Relaxed structures from a DFT study of interstitial O near the interface of amorphous ZrO2 on amorphous Al2O3

They can include metastable forms and reference structures, such as a clean host or a free molecule. Learned potentials proposed many of the starting structures, and made any amorphous part.

A periodic cell (Al52O159Zr40, charge +1, net moment 1 μB), relaxed in r2SCAN:
251
Lattice="11 0 0 0 11 0 0 0 23.5601" pbc="T T T"
O 0.679 4.51 0.134
Al 3.271 7.117 0.074
Zr 10.997 6.554 0.154
Zr 1.11 9.441 0.387
O 9.571 3.092 0.537
O 3.73 5.379 0.533
O 7.042 7.245 0.541
O 2.336 0.126 0.598
Zr 4.558 2.47 0.553
Zr 8.129 1.724 0.8
O 10.074 8.289 1.048
Zr 8.018 8.925 1.053
Zr 4.409 9.916 1.142
O 1.663 7.53 1.258
O 4.35 7.778 1.434
O 8.634 10.919 1.428
O 7.41 4.986 1.608
O 0.834 1.926 1.656
O 6.275 9.851 1.736
Zr 5.362 5.859 1.909
O 4.322 1.151 1.978
O 5.015 3.724 2.063
O 10.209 5.865 2.114
Zr 10.986 3.809 2.16
O 0.787 9.775 2.403
O 6.933 1.592 2.543
Zr 2.051 0.612 2.788
O 3.348 9.883 2.796
O 1.615 4.298 3.064
Zr 10.599 8.034 3.062
O 8.459 8.924 3.107
Zr 2.914 7.917 3.308
Zr 8.265 5.32 3.429
O 3.9 6.152 3.381
O 6.608 6.697 3.393
Zr 7.416 10.787 3.492
O 9.493 3.609 3.596
Zr 5.202 2.354 3.654
O 1.207 7.036 3.924
O 3.302 1.575 4.132
O 9.084 0.736 4.187
O 6.933 3.892 4.233
O 9.362 6.946 4.396
O 0.966 0.753 4.475
O 6.028 9.546 4.454
Zr 2.646 4.971 4.622
O 4.395 3.896 4.708
Zr 7.442 7.945 4.889
Zr 8.377 2.497 5.046
O 10.878 8.954 4.96
O 6.516 1.384 5.091
O 3.393 8.377 5.193
Zr 10.403 10.825 5.535
O 1.794 3.386 5.648
O 8.44 9.691 5.631
O 7.51 5.961 5.693
Zr 2.341 1.403 6.005
Zr 5.805 4.761 6.006
Zr 10.887 7.144 6.079
O 1.59 5.914 6.173
Zr 4.763 9.447 6.168
O 4.164 0.419 6.293
O 10.04 1.954 6.29
O 10.182 5.167 6.296
O 4.146 5.91 6.451
O 7.712 3.444 6.728
O 6.495 8.303 6.669
O 1.301 10.847 6.771
O 4.865 3.253 7.203
Zr 0.732 4.124 7.23
Zr 5.746 1.415 7.495
Zr 8.486 5.242 7.549
O 1.086 8.089 7.458
O 9.355 7.331 7.635
Zr 7.815 9.694 7.589
O 9.925 10.453 7.582
O 7.78 0.807 7.655
Zr 2.864 6.911 7.694
O 1.581 2.32 7.918
O 5.824 10.347 7.934
O 6.419 5.303 7.978
O 3.75 8.753 7.979
Zr 9.549 1.619 8.273
O 10.005 3.738 8.436
Zr 0.753 9.878 8.473
O 1.533 5.458 8.556
O 3.999 1.014 8.879
Zr 5.092 4.228 9.053
O 6.185 2.431 9.248
O 4.098 6.073 9.43
O 0.007 0.747 9.528
O 8.404 9.298 9.5
O 8.6 5.596 9.575
Zr 4.319 10.056 9.559
Zr 2.256 1.791 9.799
O 3.213 3.659 9.784
O 2.203 10.446 9.832
Zr 9.476 7.457 9.919
O 8.934 2.181 10.14
O 0.067 8.724 10.053
O 5.801 8.514 10.164
O 2.295 7.427 10.285
Zr 2.114 5.357 10.511
O 0.825 3.714 10.639
Zr 9.609 4.066 10.636
O 5.849 10.975 10.68
Zr 5.647 1.906 11.15
O 5.597 4.064 11.089
O 10.669 6.077 11.094
Zr 4.501 7.282 11.088
Zr 7.296 9.632 11.201
Zr 10.191 0.861 11.48
O 3.722 1.605 11.453
O 3.695 9.132 11.463
O 8.475 7.862 11.607
Zr 1.577 8.964 11.586
O 1.302 1.446 11.766
O 8.218 0.359 11.95
O 8.255 4.473 12.152
O 3.267 5.929 12.203
O 6.192 6.58 12.213
O 10.19 2.743 12.285
Al 6.533 4.847 12.298
O 10.958 10.116 12.298
Al 0.901 3.183 12.371
Al 2.756 1.231 12.921
Al 10.793 6.296 12.874
O 6.486 2.13 12.972
O 1.154 7.472 13.025
Al 7.574 7.362 13.13
O 0.715 4.802 13.197
O 6.978 9.113 13.172
O 2.132 10.472 13.395
Al 8.123 1.351 13.54
O 2.248 2.916 13.539
O 9.128 6.328 13.692
O 4.267 0.649 13.825
Al 2.772 6.598 13.808
O 9.831 0.75 13.861
O 6.637 4.64 14.058
O 3.576 8.194 14.137
Al 0.341 10.685 14.055
Al 8.423 4.566 14.15
Al 5.635 1.534 14.434
Al 3.599 10.018 14.426
O 8.661 2.834 14.471
O 7.044 0.47 14.738
O 4.399 5.872 14.662
Al 1.549 4.093 14.835
Al 6.871 9.697 14.847
O 6.791 7.328 14.91
O 0.88 1.208 15.057
Al 10.245 2.135 15.083
O 1.966 5.835 15.248
Al 4.927 7.54 15.184
Al 5.414 4.624 15.313
O 5.197 9.499 15.443
O 10.837 9.642 15.383
O 10.848 3.845 15.476
O 5.231 2.829 15.578
O 8.251 9.175 15.822
O 3.068 10.793 15.948
O 8.44 5.215 15.97
Al 8.221 7.309 16.082
Al 2.199 1.337 16.219
O 2.4 3.194 16.166
O 9.998 7.079 16.378
O 9.677 1.23 16.496
Al 9.354 10.424 16.514
Al 10.256 5.192 16.603
Al 0.077 8.451 16.668
O 4.325 7.354 16.85
Al 2.276 6.251 16.987
O 5.855 4.89 17.071
Al 4.355 10.307 17.166
Al 5.513 2.419 17.345
O 1.643 7.918 17.331
O 5.297 0.744 17.438
Al 7.646 4.672 17.509
O 0.728 5.499 17.537
O 7.262 2.855 17.552
Al 8.537 1.663 17.736
O 7.365 7.146 17.669
O 10.364 9.686 17.794
O 8.052 10.979 17.771
O 2.465 1.547 17.932
Al 2.511 3.39 17.958
Al 5.622 7.622 17.992
O 9.58 4.385 18.11
O 3.187 5.177 18.083
O 5.555 9.348 18.178
O 2.984 10.073 18.387
O 4.392 3.161 18.598
Al 4.894 4.984 18.633
Al 6.927 10.221 18.842
Al 2.147 8.653 18.866
O 1.144 3.544 19.139
Al 0.137 5.053 19.213
O 9.171 2.053 19.311
O 7.604 5.115 19.261
Al 2.658 0.509 19.433
O 5.31 6.591 19.363
Al 10.695 10.362 19.391
Al 8.005 6.947 19.456
O 0.835 0.627 19.735
O 9.735 6.843 19.665
O 7.66 8.828 19.682
Al 8.807 3.832 19.764
O 0.692 8.981 19.831
O 6.73 0.427 20.189
O 1.124 6.241 20.159
O 3.055 7.926 20.169
Al 0.951 2.302 20.386
O 2.706 1.992 20.483
O 5.315 4.443 20.452
O 9.44 10.741 20.539
Al 3.937 3.204 20.554
Al 0.009 7.553 20.592
Al 8.29 1.266 20.681
O 10.234 4.235 20.749
O 3.75 10.646 20.738
O 7.802 3.015 21.012
Al 2.689 6.313 20.99
Al 5.7 6.093 21.174
O 7.25 6.966 21.197
Al 5.307 0.322 21.319
O 2.961 4.525 21.336
Al 7.237 8.711 21.389
Al 3.956 8.897 21.385
O 5.051 2.205 21.532
O 5.655 9.406 21.691
Al 6.336 3.465 21.759
O 4.316 6.96 21.952
O 0.414 2.4 22.104
O 0.041 8.075 22.302
Al 9.556 10.606 22.285
O 8.599 1.065 22.452
Al 10.298 3.832 22.555
O 6.367 5.043 22.59
O 1.927 6.351 22.645
O 8.381 9.314 22.593
O 6.343 0.479 23.042
O 9.37 5.5 22.953
Al 2.432 4.562 23.088
O 3.108 8.925 23.056
O 0.084 10.941 23.059
O 4.923 0.391 23.21
O 2.705 2.787 23.445
Al 1.239 1.503 23.483
O 6.531 2.719 23.466
Al 7.708 5.705 23.531

A periodic cell (Al52O159Zr40, charge +2), relaxed in r2SCAN:
251
Lattice="11 0 0 0 11 0 0 0 23.5601" pbc="T T T"
O 0.681 4.504 0.15
Al 3.24 7.144 0.07
Zr 0.001 6.548 0.153
Zr 4.664 2.308 0.429
Zr 1.062 9.449 0.369
O 9.599 3.091 0.517
O 3.714 5.426 0.553
O 7.035 7.231 0.56
O 2.204 0.131 0.65
Zr 8.102 1.814 0.795
O 10.077 8.287 1.058
Zr 8.028 8.886 1.061
Zr 4.484 9.961 1.077
O 1.632 7.539 1.276
O 4.333 7.795 1.411
O 8.515 10.928 1.429
O 7.419 4.984 1.607
O 0.801 1.932 1.698
O 6.291 9.713 1.839
Zr 5.345 5.821 1.859
O 4.437 1.061 1.959
O 4.981 3.689 2.01
O 10.188 5.861 2.134
Zr 10.97 3.796 2.152
O 0.773 9.762 2.441
O 7.007 1.66 2.637
Zr 2.029 0.559 2.773
O 3.369 9.879 2.751
O 1.609 4.293 3.05
Zr 10.646 8.014 3.056
O 8.508 8.933 3.145
Zr 2.958 7.935 3.263
Zr 8.271 5.331 3.398
O 3.933 6.16 3.375
O 6.635 6.691 3.406
Zr 7.404 10.772 3.381
Zr 5.187 2.393 3.58
O 9.469 3.572 3.582
O 1.272 7.013 3.891
O 3.309 1.55 4.094
O 6.927 3.916 4.235
O 9.024 0.652 4.301
O 9.382 6.939 4.423
O 0.971 0.739 4.505
O 6.094 9.604 4.523
Zr 2.619 5.012 4.561
O 4.37 3.903 4.686
Zr 7.447 7.938 4.903
Zr 8.35 2.48 5.029
O 10.952 8.932 4.964
O 6.457 1.474 5.205
O 3.435 8.36 5.227
Zr 10.428 10.778 5.535
O 1.802 3.405 5.648
O 7.498 5.966 5.746
O 8.569 9.508 5.778
Zr 2.385 1.447 5.945
Zr 5.794 4.736 5.959
O 1.519 5.918 6.133
Zr 10.812 7.13 6.087
Zr 4.79 9.483 6.165
O 10.056 1.986 6.301
O 10.121 5.134 6.306
O 4.182 0.464 6.36
O 4.111 5.884 6.43
O 7.633 3.426 6.735
O 6.482 8.316 6.707
O 1.43 10.839 6.785
O 4.835 3.255 7.194
Zr 0.691 4.106 7.191
Zr 5.843 1.46 7.402
O 1.037 8.109 7.436
Zr 2.845 6.951 7.539
Zr 8.43 5.194 7.556
Zr 7.861 9.642 7.64
O 10.045 10.446 7.602
O 7.865 0.763 7.674
O 9.343 7.261 7.723
O 1.565 2.313 7.944
O 6.357 5.352 7.988
O 3.703 8.797 7.979
O 5.865 10.388 7.96
Zr 9.64 1.565 8.263
Zr 0.921 9.915 8.407
O 9.98 3.724 8.462
O 1.459 5.509 8.51
O 4.123 1.074 9.042
Zr 5.044 4.249 9.001
O 6.248 2.53 9.206
O 3.888 6.234 9.423
Zr 4.389 10.046 9.543
O 0.086 0.678 9.565
O 8.53 5.552 9.621
O 8.614 9.287 9.559
O 3.172 3.733 9.739
Zr 2.267 1.781 9.819
Zr 9.447 7.317 9.92
O 2.287 10.48 9.873
O 1.659 7.688 10.107
O 0.368 8.398 10.115
O 5.947 8.486 10.112
O 9.002 2.098 10.151
Zr 2.018 5.338 10.422
O 0.862 3.654 10.638
Zr 9.594 3.995 10.64
O 5.847 10.92 10.822
Zr 5.6 1.895 11.025
O 5.528 4.15 11.051
O 10.689 5.986 11.075
Zr 4.753 7.174 11.057
Zr 7.399 9.63 11.216
O 3.728 8.908 11.314
Zr 10.236 0.869 11.491
O 3.696 1.749 11.494
O 8.537 7.814 11.624
O 1.314 1.432 11.822
Zr 1.667 9.008 11.834
O 8.275 0.336 11.956
O 3.142 6.167 12.034
O 8.263 4.4 12.145
O 6.296 6.505 12.223
O 10.219 2.758 12.295
Al 6.553 4.734 12.307
O 10.997 10.092 12.301
Al 0.931 3.186 12.396
O 6.485 2.156 12.864
Al 10.784 6.256 12.87
Al 2.779 1.277 12.954
O 1.084 7.489 13.063
O 0.779 4.82 13.184
Al 7.632 7.322 13.157
O 7.037 9.076 13.155
O 2.162 10.469 13.421
Al 8.132 1.365 13.502
O 2.261 2.929 13.584
O 9.146 6.264 13.681
O 4.288 0.644 13.783
O 9.853 0.762 13.843
Al 2.772 6.595 13.78
O 6.64 4.597 14.07
O 3.544 8.214 14.089
Al 0.33 10.704 14.104
Al 8.425 4.547 14.196
Al 5.644 1.576 14.349
O 8.654 2.815 14.468
O 4.408 5.87 14.529
Al 3.656 10.034 14.454
O 7.032 0.489 14.669
Al 6.883 9.72 14.81
Al 1.552 4.109 14.868
O 6.81 7.289 14.891
O 0.883 1.208 15.08
Al 10.238 2.136 15.099
Al 4.932 7.543 15.13
O 1.997 5.845 15.242
Al 5.387 4.622 15.298
O 5.217 9.467 15.366
O 10.83 9.64 15.4
O 10.833 3.859 15.452
O 5.206 2.808 15.553
O 8.232 9.191 15.814
O 3.119 10.85 15.94
O 8.437 5.204 15.977
Al 8.195 7.332 16.109
Al 2.2 1.361 16.241
O 2.392 3.207 16.19
O 9.97 7.087 16.386
O 9.652 1.226 16.501
Al 10.245 5.202 16.619
Al 9.314 10.427 16.561
Al 0.052 8.456 16.696
O 4.299 7.311 16.778
O 5.829 4.895 17.043
Al 2.294 6.264 16.993
Al 4.292 10.35 17.238
Al 5.499 2.407 17.336
O 1.617 7.912 17.34
O 5.321 0.726 17.529
O 7.242 2.858 17.504
Al 7.619 4.665 17.496
O 0.737 5.488 17.52
Al 8.506 1.669 17.74
O 7.318 7.17 17.658
O 10.338 9.696 17.82
O 8.004 10.99 17.78
O 2.493 1.552 17.944
Al 2.538 3.398 17.985
Al 5.566 7.612 17.963
O 9.59 4.385 18.119
O 3.191 5.18 18.094
O 5.479 9.333 18.151
O 2.882 10.076 18.35
O 4.406 3.16 18.595
Al 4.901 4.973 18.649
Al 6.815 10.277 18.835
Al 2.088 8.652 18.884
O 1.166 3.533 19.152
Al 0.15 5.022 19.203
O 7.579 5.122 19.231
O 9.097 2.071 19.318
O 5.286 6.594 19.345
Al 2.644 0.502 19.442
Al 7.948 6.987 19.448
Al 10.662 10.382 19.43
O 0.823 0.644 19.741
O 9.672 6.901 19.655
O 7.568 8.88 19.669
Al 8.792 3.857 19.772
O 0.65 8.991 19.86
O 3.019 7.906 20.147
O 6.659 0.443 20.242
O 1.081 6.24 20.158
Al 0.977 2.304 20.413
O 2.732 1.978 20.503
O 5.308 4.447 20.463
Al 3.95 3.208 20.61
Al 10.957 7.55 20.597
O 3.76 10.603 20.633
O 9.402 10.79 20.566
Al 8.22 1.291 20.703
O 10.239 4.242 20.737
Al 2.649 6.302 20.999
O 7.812 3.064 21.055
Al 5.668 6.114 21.176
O 7.214 6.992 21.17
Al 5.248 0.287 21.395
O 2.943 4.517 21.36
Al 7.183 8.734 21.383
Al 3.909 8.881 21.372
O 5.066 2.24 21.637
O 5.596 9.392 21.747
Al 6.362 3.513 21.842
O 4.27 6.969 21.938
O 0.414 2.406 22.115
O 0.013 8.055 22.308
Al 9.466 10.626 22.313
O 8.418 1.025 22.484
Al 10.305 3.85 22.542
O 6.323 5.122 22.595
O 8.339 9.293 22.601
O 1.903 6.339 22.656
O 9.364 5.495 22.951
O 3.024 8.922 23.026
O 4.292 0.332 23.051
Al 2.453 4.541 23.132
O 10.991 10.947 23.087
O 5.77 0.414 23.308
Al 1.224 1.541 23.521
O 2.734 2.776 23.49
O 6.607 2.849 23.537
Al 7.701 5.704 23.526

A periodic cell (Al52O159Zr40, charge +2), relaxed in r2SCAN:
251
Lattice="11 0 0 0 11 0 0 0 23.5601" pbc="T T T"
O 6.472 2.864 -0.001
O 0.665 4.504 0.107
Zr 10.981 6.528 0.183
Zr 1.136 9.443 0.295
O 2.355 0.117 0.538
Zr 4.566 2.392 0.537
O 9.517 3.068 0.512
O 3.847 5.334 0.503
O 6.914 7.228 0.537
Zr 7.99 1.714 0.676
O 9.816 8.141 0.999
Zr 7.903 8.928 0.965
Zr 4.341 9.933 1.157
O 8.509 10.913 1.431
O 1.309 7.633 1.462
O 4.251 7.729 1.49
O 0.803 1.887 1.607
O 7.393 4.999 1.603
O 6.172 9.787 1.797
O 4.26 1.081 2.022
Zr 5.379 5.779 1.952
O 4.95 3.677 2.132
Zr 10.902 3.736 2.115
O 10.146 5.722 2.096
O 0.57 9.956 2.236
O 6.879 1.592 2.55
Zr 1.977 0.605 2.761
O 3.174 9.816 2.796
Zr 10.587 8.181 2.906
O 1.599 4.228 2.965
O 8.419 8.946 3.087
Zr 2.913 7.849 3.343
Zr 8.319 5.331 3.377
O 3.886 6.09 3.422
O 6.614 6.664 3.43
Zr 7.39 10.776 3.369
O 9.495 3.577 3.641
Zr 5.168 2.311 3.657
O 1.141 7.032 3.937
O 3.247 1.587 4.137
O 6.955 3.915 4.238
O 8.984 0.672 4.298
O 9.4 6.976 4.33
O 0.944 0.734 4.499
Zr 2.638 4.798 4.512
O 6.066 9.606 4.501
O 4.399 3.839 4.775
O 10.958 9.045 4.809
Zr 7.46 7.941 4.888
Zr 8.345 2.501 5.075
O 6.46 1.485 5.214
O 3.404 8.291 5.262
Zr 10.377 10.805 5.548
O 1.673 3.331 5.617
O 7.545 5.988 5.751
Zr 0.067 7.131 5.759
O 8.565 9.492 5.787
Zr 2.356 1.412 5.987
Zr 5.863 4.722 5.998
O 1.67 5.836 6.056
Zr 4.797 9.456 6.172
O 4.194 0.431 6.33
O 10.052 1.967 6.32
O 10.193 5.383 6.455
O 4.233 5.883 6.514
O 6.448 8.283 6.664
O 7.705 3.494 6.753
O 1.415 10.804 6.786
O 4.889 3.229 7.223
Zr 0.692 4.12 7.215
O 0.979 8.048 7.349
Zr 5.826 1.389 7.457
Zr 2.894 6.915 7.516
Zr 8.441 5.307 7.61
O 10.038 10.414 7.611
O 7.844 0.727 7.682
Zr 7.895 9.488 7.694
O 1.618 2.337 7.936
O 6.389 5.334 8.037
O 8.913 7.483 7.951
O 3.657 8.788 7.976
O 5.857 10.312 7.969
Zr 9.589 1.55 8.279
Zr 0.898 9.855 8.393
O 9.998 3.73 8.451
O 1.533 5.494 8.484
O 4.059 1.012 8.965
Zr 5.052 4.223 9.019
O 6.215 2.469 9.247
O 3.907 6.224 9.436
O 0.091 0.699 9.546
Zr 4.37 10.026 9.542
O 8.561 5.55 9.674
O 8.664 9.466 9.69
Zr 2.265 1.754 9.812
O 3.187 3.715 9.783
O 2.251 10.439 9.889
Zr 9.396 7.383 9.983
O 1.643 7.694 10.078
O 0.348 8.396 10.105
O 5.97 8.485 10.113
O 8.996 2.121 10.158
Zr 2.034 5.346 10.426
O 0.858 3.678 10.636
Zr 9.618 4.017 10.648
O 5.811 10.931 10.813
Zr 5.63 1.902 11.103
O 5.561 4.141 11.07
O 10.694 6.013 11.089
Zr 4.772 7.17 11.056
O 3.732 8.892 11.311
Zr 7.375 9.687 11.254
Zr 10.222 0.875 11.483
O 3.712 1.693 11.48
O 8.492 7.86 11.668
O 1.316 1.442 11.817
Zr 1.669 9.029 11.803
O 8.241 0.404 11.988
O 3.152 6.167 12.037
O 8.288 4.41 12.177
O 6.297 6.513 12.242
O 10.23 2.757 12.301
Al 6.577 4.748 12.324
O 10.995 10.106 12.291
Al 0.939 3.197 12.39
O 6.48 2.186 12.932
Al 10.794 6.276 12.878
Al 2.782 1.285 12.955
O 1.104 7.506 13.057
O 0.778 4.829 13.192
Al 7.61 7.353 13.187
O 7 9.107 13.193
O 2.175 10.471 13.4
Al 8.139 1.39 13.543
O 2.287 2.955 13.561
O 9.15 6.303 13.694
O 4.276 0.669 13.833
Al 2.777 6.613 13.781
O 9.856 0.766 13.856
O 6.659 4.625 14.085
O 3.559 8.226 14.103
Al 0.344 10.717 14.081
Al 8.444 4.568 14.194
Al 5.641 1.584 14.407
O 8.679 2.837 14.49
O 4.411 5.884 14.538
Al 3.643 10.04 14.468
O 7.042 0.511 14.712
Al 6.883 9.743 14.848
Al 1.572 4.117 14.862
O 6.805 7.302 14.911
O 0.917 1.224 15.042
Al 10.27 2.154 15.091
Al 4.935 7.554 15.14
O 2 5.858 15.249
Al 5.401 4.646 15.304
O 5.21 9.495 15.405
O 10.855 9.65 15.377
O 10.86 3.873 15.465
O 5.211 2.847 15.566
O 8.257 9.191 15.808
O 8.454 5.229 15.972
O 3.076 10.802 15.97
Al 8.231 7.323 16.087
Al 2.207 1.352 16.246
O 2.395 3.204 16.19
O 10.006 7.1 16.367
O 9.71 1.242 16.498
Al 9.354 10.439 16.525
Al 10.26 5.212 16.621
Al 0.091 8.464 16.671
O 4.331 7.329 16.793
Al 2.285 6.271 17
O 5.844 4.915 17.05
Al 4.334 10.333 17.215
Al 5.512 2.425 17.336
O 1.661 7.944 17.338
O 5.321 0.743 17.439
O 7.26 2.875 17.517
Al 7.638 4.693 17.504
O 0.725 5.54 17.554
O 7.371 7.138 17.649
O 8.039 0.011 17.73
Al 8.541 1.692 17.716
O 10.376 9.701 17.785
O 2.471 1.547 17.953
Al 2.522 3.395 17.987
Al 5.621 7.608 17.953
O 9.568 4.402 18.108
O 3.18 5.188 18.092
O 5.546 9.335 18.141
O 2.987 10.087 18.432
O 4.393 3.161 18.57
Al 4.885 4.974 18.631
Al 6.901 10.257 18.801
Al 2.136 8.667 18.889
O 1.126 3.565 19.133
Al 0.116 5.079 19.235
O 9.154 2.073 19.297
O 7.588 5.13 19.257
O 5.301 6.594 19.326
Al 8.033 6.974 19.422
Al 10.703 10.378 19.382
Al 2.671 0.53 19.481
O 9.764 6.839 19.638
O 7.687 8.864 19.598
O 0.842 0.637 19.748
Al 8.777 3.84 19.772
O 0.675 8.985 19.84
O 6.717 0.436 20.171
O 1.107 6.228 20.246
O 3.029 7.933 20.195
Al 0.936 2.325 20.38
O 5.287 4.441 20.433
O 2.695 2.031 20.488
O 9.426 10.742 20.493
Al 3.936 3.221 20.614
Al 0.002 7.562 20.618
Al 8.272 1.27 20.654
O 10.207 4.237 20.747
O 3.759 10.693 20.788
O 7.767 3.008 21.012
Al 2.684 6.317 21.036
Al 5.763 6.092 21.098
O 7.284 7.013 21.122
Al 7.252 8.75 21.3
Al 5.37 0.309 21.414
O 2.941 4.54 21.38
Al 3.962 8.938 21.35
O 5.036 2.22 21.611
O 5.655 9.369 21.607
Al 6.333 3.476 21.827
O 4.37 6.939 21.897
O 0.402 2.405 22.093
Al 9.563 10.596 22.234
O 0.087 8.083 22.331
O 8.645 1.07 22.405
Al 10.27 3.827 22.545
O 6.421 5.105 22.494
O 8.396 9.296 22.534
O 2.008 6.4 22.775
O 9.352 5.509 22.95
O 6.469 0.339 23.008
O 0.1 10.923 22.99
Al 2.446 4.556 23.133
O 3.161 8.883 23.065
O 4.995 0.361 23.292
Al 1.248 1.501 23.441
O 2.705 2.784 23.461
Al 7.688 5.726 23.52
Al 3.531 7.065 23.515
